DFT results

Formula, Symmetry, Case, Method, Remark, Surface energy σ [J/m²]
(100)-oriented tetragonal AlZn2Mg2 surface, P4/mbm, 16.5 Å thick film, LDA, doubtful: it includes the strain energy of another functional's geometry, 1.12
(11-20)-oriented hexagonal PdMg3 surface, P63/mmc, 9.2 Å thick film, LDA, doubtful: it includes the strain energy of another functional's geometry, 1.00
Sn2SiGe2, C2/m, "(010) surface, 3.8 Å film", WC, doubtful: it includes the strain energy of another functional's geometry, 0.61
(110)-oriented tetragonal Cu2AgPt surface, P4/mmm, 3.9 Å thick film, HSE, doubtful: it includes the strain energy of another functional's geometry, 1.46
(100)-oriented tetragonal PdTa2 surface, P4/nmm, 8.2 Å thick film, HSE, doubtful: it includes the strain energy of another functional's geometry, 2.74
(11-20)-oriented rhombohedral RhKSe2 surface, R-3m, 5.8 Å thick film, r²SCAN, -, 0.70
(110)-oriented tetragonal BiAu4Pd5 surface, P4/mmm, 9.5 Å thick film, GGA-PBEsol, -, 1.07
(001)-oriented orthorhombic NiBaGe surface, Cmce, 11.6 Å thick film, GGA-PBEsol, -, 1.16